Simulation summary

Q: What does PBE+D3 give for a neutral vacancy on the gallium sublattice (V_Ga) (6-fold site) in GaAlO3 (R3) (supercell of 40 atoms)?
A: The total magnetic moment per cell is 3 μB and the largest local spin magnetic moment μ_spin is 0.183 μB.